DD-RSH-CAM predicts that a tungsten-on-silicon substitution (W_Si) in ordered Ge₀.₂₅Si₀.₇₅ (P4̄m2, #115) (ordered alloy, Wyckoff 1c, site NN: 4 Si, d_avg = 2.36 Å) has a W–Si nearest-neighbour bond length for charge 0 of 2.43 angstrom, an off-center displacement of W (charge state 0) of 0.04 angstrom, a W–Si nearest-neighbour bond length for charge -1 of 2.40 angstrom and an off-center displacement of W (charge state -1) of 0.04 angstrom.

scalar-relativistic Hartree-Fock gives a two-atom system of uncharged O and Re in free space (zero of energy at infinitely separated atoms, lowest electronic state obtained) (remark: not checked against measurements) an interaction energy at a separation of 0.5 Å of 884.3 eV, an interaction energy at a separation of 0.6 Å of 482.5 eV and an interaction energy at a separation of 0.7 Å of 266.6 eV.

DFT-r2SCAN gives the 11 non-hydroxyl O atoms (those within 4 Å of the defect) at interstitial H (charge -1; as a hydroxyl; nearest metals In at 2.7 Å, In at 2.8 Å, In at 2.9 Å, Ga at 2.9 Å and Zn at 3.1 Å) in amorphous In-Ga-Zn oxide (In:Ga:Zn = 3:1:1) (remark: not checked against measurements; a learned potential made the glass; it may ionize in a larger cell; metals trap two of the electrons, and in HSE06 such forms are almost never as stable as charge +1; includes a lasting rearrangement of the glass; without the cell's charged background, about 0.2 eV higher per unit of positive charge) an average initial-state O 1s core-level binding energy shift relative to the same atoms in the defect-free structure of 0.08 eV.

rev-vdW-DF2 gives the reaction Ir(cod)Cp(g) + 5/4 CH3CH(CH3)OH(g) → Ir(s) + 13/8 cod(g) + 5/4 CH3C(CH2)OH(g) (cod: 1,5-cyclooctadiene) (remark: this method missed its lab check, putting depositions too far uphill) an E_elec(products) − E_elec(reactants) of 0.48 eV, a reaction free energy at 200 °C with each gas at 1 bar of -0.15 eV, a reaction free energy at 300 °C with each gas at 1 bar of -0.28 eV and a reaction free energy at 400 °C with each gas at 1 bar of -0.41 eV.